First-principles data

| compound | case | theory | change in the cell's outward dipole (after the step, with any gaseous product gone, from the surface before the step) [e Å] |
|---|---|---|---|
| Ge(100)(2×1) with two Cl atoms per dimer (one on each Ge) | etch step (*Ge)2(*GeCl)GeCl + MeOH(g) → (*Ge)2(*GeCl)Ge(OCH3) + HCl(g) (MeOH replacing Cl), 1.28 nm² slab model | r²SCAN+rVV10 | 0.17 |